Simulation summary

crystal, case, theory, "min. d(F–Rh), adsorbate F to surface Rh [Å]"
adsorbed F2 on bare Rh(111), "coverage 1.01 per nm², reacted: split into 2 × F (on Rh), 1 F-F bond opened", r2SCAN+rVV10, 2.19